Computed values

Calculations on ZnFe5 (Cmmm) with PBEsol+DMFT yield a calculated bandgap energy of 0.0 eV. Calculations on CuAu2Sc3 (P4/mmm) with HSE12s yield a calculated bandgap energy of 0.0 eV.